Simulation summary

Formula  Method  Solar absorption efficiency of a flat surface [%]  Plasmonic figure of merit −ε′/ε″ at 633 nm  Optical reflectance for 633 nm light [%]  Visible light transmission (VLT) at 10 nm film thickness [%]  633 nm reflectivity contrast between light polarizations [points]  Intermediate principal plasma energy normalized to the largest
PbCl2-type ZrSb$_2$  DFT-r2SCAN  47  0.00  51  17  7  0.91